Simulation summary

Within r2SCAN+rVV10, tetragonal Ce2N2Te [I4/mmm] is found to have a mass per unit volume of 7.19 g/cm3, an energy above the convex hull of competing phases of -170 meV per atom and a cohesive energy of 5.98 eV atom⁻¹.